Ag5CuAl4 in Pm, neutral antisite Ag on the Al sublattice (Ag_Al) (site 4 of 4), simulation box of 40 atoms | HSE06 hybrid DFT | density of states within about 0.4 eV of the Fermi level: 0.220 states/eV per atom
Y2PtSi3 in P6/mmm | r2SCAN-L | density of states within about 0.4 eV of the Fermi level: 0.324 states/eV per atom
Heusler HfCo2Sn in Fm-3m, Fe substituting for Co, 1 in 16 | HSE06 hybrid DFT | density of states within about 0.4 eV of the Fermi level: 0.347 states/eV per atom | spin polarisation near the Fermi level: -25.01 % | net spin moment of the cell: 16.15 μB | largest spin moment on one atom: 1.641 μB
Co6NiPd in Pmm2 | HSE06 hybrid DFT (remark: doubtful: the cells may be in different spin or electronic states, so their differences needn't come from the stated change) | density of states within about 0.4 eV of the Fermi level: 0.319 states/eV per atom | spin polarisation near the Fermi level: -31.21 % | largest spin moment on one atom: 2.067 μB
Ca6RhPt in Amm2 | GGA-PBEsol | density of states within about 0.4 eV of the Fermi level: 0.577 states/eV per atom
Pt3ZnSb2 in Cmcm | BLYP | density of states within about 0.4 eV of the Fermi level: 0.388 states/eV per atom
Y2RhPt5 in Pbam, neutral Pt vacancy (V_Pt) (site 2 of 3), simulation box of 32 atoms | BLYP | density of states within about 0.4 eV of the Fermi level: 0.770 states/eV per atom
D022 niobium trialuminide in I4/mmm, As substitutional on Nb (As_Nb), site fraction 1/9 | r2SCAN+SOC | density of states within about 0.4 eV of the Fermi level: 0.202 states/eV per atom
D019 MoIr3, Mn substitutional on Mo (Mn_Mo), site fraction 1/6 | DFT-LDA | density of states within about 0.4 eV of the Fermi level: 0.642 states/eV per atom | spin polarisation near the Fermi level: 15.76 % | net spin moment of the cell: 3.252 μB | largest spin moment on one atom: 2.796 μB
Cu3Nb2O8 in P-1, Ge substitutional on Nb (Ge_Nb), site fraction 1/4 | GGA-PBEsol (remark: not the ground state; doubtful) | density of states within about 0.4 eV of the Fermi level: 0.341 states/eV per atom | net spin moment of the cell: 4.145 μB
TaMoS3Te in Pm, Cl substitutional on S (Cl_S) (site 1 of 6), site fraction 1/12 | HSE06+D3(BJ) | density of states within about 0.4 eV of the Fermi level: 0.282 states/eV per atom
LiZrMn2Se6 in P-3m1 | r2SCAN meta-GGA | density of states within about 0.4 eV of the Fermi level: 0.302 states/eV per atom | spin polarisation near the Fermi level: 91.07 % | largest spin moment on one atom: 3.780 μB
CuMnFe4O8 in F-43m, neutral O vacancy (V_O) (next to 3 Fe and 1 Mn), simulation box of 28 atoms | GGA-PBEsol | density of states within about 0.4 eV of the Fermi level: 0.773 states/eV per atom | spin polarisation near the Fermi level: -72.16 % | net spin moment of the cell: 20 μB | largest spin moment on one atom: 3.819 μB
Sc4SnC2Se in P-6m2, neutral Se-on-Sn antisite, 32-atom cell | GGA-PBEsol | density of states within about 0.4 eV of the Fermi level: 0.249 states/eV per atom
Ti2NbSn in P4/mmm, Hf substitutional on Ti (Hf_Ti), site fraction 1/16 | r2SCAN meta-GGA | density of states within about 0.4 eV of the Fermi level: 0.833 states/eV per atom
titanium monosulfide in P-6m2, Br substitutional on S (Br_S), site fraction 1/18 | GGA-PBEsol | density of states within about 0.4 eV of the Fermi level: 0.342 states/eV per atom
Sc2ZnAl3 in Pmm2, neutral Zn vacancy (V_Zn), simulation box of 36 atoms | BLYP | density of states within about 0.4 eV of the Fermi level: 0.577 states/eV per atom
Ni6Au2Sn4BiSb in P1 | GGA-PBEsol | density of states within about 0.4 eV of the Fermi level: 0.503 states/eV per atom | highest zone-centre vibration of the computed cell: 248.8 cm⁻¹ | energy of mixing from Ni3AuSn2Sb and Ni3AuSn2Bi in the Cm structure: 0.558 meV/atom
Ca3Mg4La in P4/mmm, neutral antisite La on the Mg sublattice (La_Mg) (next to 4 Ca and 4 La), simulation box of 32 atoms | r2SCAN-L | density of states within about 0.4 eV of the Fermi level: 0.943 states/eV per atom
Fe2AlGe in Pm-3m | AM05 | density of states within about 0.4 eV of the Fermi level: 0.927 states/eV per atom
Ti5Nb5Si6 in Amm2, Mn substitutional on Nb (Mn_Nb) (next to 6 Nb, 5 Si and 4 Ti), site fraction 1/10 | GGA-PBEsol | density of states within about 0.4 eV of the Fermi level: 0.817 states/eV per atom | spin polarisation near the Fermi level: -5.09 % | net spin moment of the cell: 2.797 μB | largest spin moment on one atom: 2.552 μB
Hf2InN in P63/mmc, neutral C interstitial defect (C_i), simulation box of 32 atoms | HISS | density of states within about 0.4 eV of the Fermi level: 0.270 states/eV per atom
LaRh2P2 in Fmmm, Te substitutional on P (Te_P) (4-fold site), site fraction 1/12 | GGA-PBEsol | density of states within about 0.4 eV of the Fermi level: 0.427 states/eV per atom
NbW3MoC5 in P3m1, neutral C vacancy (V_C) (site 3 of 5), simulation box of 40 atoms | SG4 | density of states within about 0.4 eV of the Fermi level: 0.306 states/eV per atom
aluminum in P31m, In at a substitutional site (In_Al) (site 1 of 4), site fraction 1/54 | r2SCAN meta-GGA (remark: doubtful) | density of states within about 0.4 eV of the Fermi level: 0.435 states/eV per atom
Hf4ZrS8Te2 in P3m1, neutral S vacancy (V_S) (site 4 of 8), simulation box of 45 atoms | r2SCAN meta-GGA | density of states within about 0.4 eV of the Fermi level: 0.306 states/eV per atom
Co6PtNi2Al3 in P-1, Pd substitutional on Ni (Pd_Ni), site fraction 1/4 | GGA-PBEsol | density of states within about 0.4 eV of the Fermi level: 1.115 states/eV per atom | spin polarisation near the Fermi level: -54.04 % | net spin moment of the cell: 16.62 μB | largest spin moment on one atom: 1.353 μB
La4AuAg2In in R-3m, Cd substitutional on In (Cd_In), site fraction 1/4 | GGA-PBEsol | density of states within about 0.4 eV of the Fermi level: 0.968 states/eV per atom
TaNb2Mn3 in P4/mmm, neutral H interstitial defect (H_i), simulation box of 24 atoms | r2SCAN meta-GGA | density of states within about 0.4 eV of the Fermi level: 0.349 states/eV per atom
Pd6CuIn5 in C2/m, neutral Cu-on-In antisite (site 3 of 3), 24-atom cell | BEEF-vdW | density of states within about 0.4 eV of the Fermi level: 0.379 states/eV per atom
A15 Mo3Pt, Li substitutional on Pt (Li_Pt), site fraction 1/8 | SCAN+rVV10 | density of states within about 0.4 eV of the Fermi level: 0.911 states/eV per atom
La3Te4 in I-43d, neutral Ar interstitial defect (Ar_i), simulation box of 28 atoms | r2SCAN+SOC | density of states within about 0.4 eV of the Fermi level: 0.656 states/eV per atom